DFT results

At the DD-PBE0 on HSE06 geometries level, the boron–sulfur complex (B_Al–S_N) in wurtzite AlN [No. 186] (charge 0, spin 1/2, about Cs symmetry, nucleus: Al with 4 N at 1.90 to 1.93 Å, 3.12 Å from the atom with the most spin, mean of 2 alike) (remark: this charge is never the stable one; the sign means little, as η is near 1) shows a ²⁷Al CQ of -1.51 MHz.

According to r²SCAN with a full core hole, an O atom (neighbours Ga at 1.77 Å (which has 4 O), Ga at 1.79 Å (5 O)) in amorphous Ga-Zn-O with Ga:Zn = 5:1 (defect-free quenched configuration #1, spectral broadening 1 eV, measured ZnO peak used as the energy calibration standard) (remark: such values missed their lab check; a learned potential made the glass) has a rising-edge energy at 0.25 Mb in the O K-edge absorption spectrum of 531.66 eV, a spectral centroid Ec of the oxygen K-edge absorption in the range 528 to 548 eV of 538.58 eV, a location of the 1st of 2 maxima in the O K-edge absorption cross-section of 533.9 eV and an energy of the 2nd of 2 peaks in the O K-edge XANES of 537.3 eV.

According to r2SCAN, interstitial fluorine (F_i) diffusion in hexagonal Re [No. 194] (at the highest-energy transition state for diffusion along [001], F coordinated by 3 Re) has a lower vibrational energy ħω of F perpendicular to the migration path (host atoms fixed) of 83 meV and a higher vibrational energy ħω of F perpendicular to the migration path (host atoms fixed) of 83 meV.

At the harmonic transition-state theory on r²SCAN+rVV10//rev-vdW-DF2 level, the reaction NH3* → NH2* + H* on Ir(211) precovered with 1.6 (MeCp) per nm² (1.82 nm² cell) (remark: the same calculation in rev-vdW-DF2 missed its lab check on clean surfaces' barriers) shows a log10 kf(200 °C) in s⁻¹ of 4.4, a log10 kf(300 °C) in s⁻¹ of 5.9, a log10 kf(400 °C) in s⁻¹ of 7.0 and a 300 °C reverse rate constant per site at unit coverages, log10(k/s⁻¹) of -1.6.

At the HSE06 on r²SCAN geometries level, an Cr atom dissolved interstitially in amorphous Si3N4 (mean of per-cell minimum-energy sites) (remark: not checked against measurements; a learned potential made the glass; the guest binds to a flaw of the glass in some cells) shows a (3+/2+) CTL above the VBM of 0.73 eV and a (2+/0) CTL above the VBM of 2.06 eV.

At the PBEsol on HSE06 geometries level, an osmium substitutional on zirconium (Os_Zr) in monoclinic ZrO2 (spin-1/2 center with charge +3 and roughly C1 symmetry) shows an integrated spin density summed over all O sites of 0.41 electrons, an integrated spin density summed over all Os sites of 0.56 electrons and an integrated spin density summed over all Zr sites of 0.03 electrons.

At the BEEF-vdW + harmonic transition-state theory on rescaled rev-vdW-DF2 geometries and vibrations level, outward migration of phosphorus at the Al/Sc-terminated (111) surface of Al3Sc (absorbed P (up to 2.15 Å deep) to adsorbed, each in its lowest-energy site, 1.1 atoms/nm²) (remark: not checked against measurements; a host atom moved far off its site; metastable, as a structure with a displaced host atom lies over 1 eV lower; the saddle leads to a state with a displaced host atom) shows a decadic logarithm of the 200 °C rate coefficient in s⁻¹ of 11.9, a decadic logarithm of the 300 °C rate coefficient in s⁻¹ of 12.1 and a decadic logarithm of the 400 °C rate coefficient in s⁻¹ of 12.2.

At the PW6B95-D3(BJ)//ωB97X-D3(BJ) level, gaseous RhCl2F shows an E(singlet) − E(triplet) of 23.9 kJ mol⁻¹.

At the r²SCAN+rVV10 level, a lead substitutional on magnesium (Pb_Mg) in cubic Mg3CdTe4 (magnesium cadmium telluride) [No. 215] (ordered phase of the alloy) shows an unpaired-electron count n_unp at a net charge of +2 of 0.0, an unpaired-electron count n_unp at a net charge of +1 of 1, an unpaired-electron count n_unp at a net charge of 0 of 0.0 and a μ_Pb in the PAW sphere at defect charge state q = +1 of 0.08 μ_B.

According to r2SCAN, Ga-site Si in the core of the 30° Ga-core Shockley partial in cubic GaP (gallium phosphide) [No. 216] (Burgers vector 1/6⟨112⟩, line along ⟨110⟩, glide plane (111), core structure: glide set, with its core atoms paired along the line, one defect per 15.4 Å of line) has a nearest-neighbor distance of Si at the dislocation core, charge state +1 of 2.25 Å, a q_Löwdin(Si) at the dislocation core, defect charge q = +1 of 0.31 e, a distance r from the core center, most stable site, charge state +1 of 0.8 Å and an excess Voronoi volume, in the undecorated dislocation core, of the lowest-energy site for defect charge +1 of 1.9 %.

According to DD-r²SCAN, Be on Si's site next to Mg on Si's site in 4H-SiC [P63mc] (on the hexagonal site of Si and the hexagonal site of Si, net spin 1 μB at charge -1 and 0 μB at charge -2, in a metastable form at charge -2) (remark: the spin is unsure; such values missed their lab check) has an E_rel (q = -1, from the q = -2 geometry) of 0.36 eV, a Huang–Rhys factor on the q = -1 potential energy surface, starting from the q = -2 structure of 5.1, an effective vibrational energy ħΩ of the charge -1 state along the -1/-2 configuration coordinate of 61 meV, an E_rel (q = -2, from the q = -1 geometry) of 0.43 eV, a Huang–Rhys factor on the q = -2 potential energy surface, starting from the q = -1 structure of 5.7 and an effective vibrational energy ħΩ of the charge -2 state along the -1/-2 configuration coordinate of 68 meV.

According to r2SCAN, an extra Cl atom in amorphous Mo2C (in one cell, at the highest saddle of the easiest endless path, with nearby atoms Mo 2.34, Mo 2.39, Mo 2.39, Mo 2.53, C 2.64, Mo 2.87 Å away, without zero-point energy) (remark: not checked against measurements; an unconverged hop may be higher; for H in metallic glasses such barriers are mostly above the measured ones; a learned potential made the glass) has an Ea for permeation from Cl2(g) per atom of 4.09 eV.

According to r²SCAN+rVV10, the etch step (*O)3SiF + HBr(g) → (*O)2SiBrF + *OH (HBr breaking the Si-O back bond) on amorphous SiO2 with a surface OH density of 4.1 nm⁻² (site: Si, initial bonds: F 1.58 Å, O 1.60 Å, O 1.61 Å, O 1.63 Å, bond broken: 1.63 Å, cell area: 1.45 nm²) (remark: one patch of a glass that a learned potential made; one site of one small amorphous model; the reference surface relaxed to a lower form; the surface is metastable, as it has a lower form; charges from the smooth valence density) has a QTAIM charge of the reacting O atom in the transition state of -1.50 e, a QTAIM charge of the reacting Si atom in the transition state of 3.13 e, a QTAIM charge of the reacting Br atom in the transition state of -0.63 e and a QTAIM charge of the reacting H atom in the transition state of 0.68 e.

According to optB88-vdW//rev-vdW-DF2, the reaction SiBr3I* → SiBr2I* + Br* on Mo/Si-terminated tetragonal MoSi2(110) (remark: the same calculation in rev-vdW-DF2 missed its lab check; the barrier may be too low, as DFT didn't follow the whole path) has an activation energy (Ea) relative to the adsorbed reactant state of 0.30 eV and a transition-state energy referenced to the vapor-phase reactant of -2.48 eV.

According to rev-vdW-DF2, CH3OH adsorbed on Ru(0001) precovered with 5.9 C2H5 per nm² (1.02 nm² cell) (remark: this method missed its lab check on clean surfaces) has a ΔE_ads (negative for stable adsorption) of -0.32 eV.

At the ωB97M-V/SMD//B3LYP-D4 with no outer waters level, [Ge(OH)6]²⁻(aq) + C6H5NO2(aq) ⇌ [Ge(C6H4NO2)(OH)5]²⁻(aq) + H2O (ligand, in any protonation state: picolinate) (remark: not checked against measurements, and ωB97M-V/SMD's mean absolute error on binding constants is 9.3 log units) shows a logarithmic equilibrium constant log K at 25 °C of 6.4 and a standard-state reaction Gibbs free energy (25 °C) of -36.4 kJ mol⁻¹.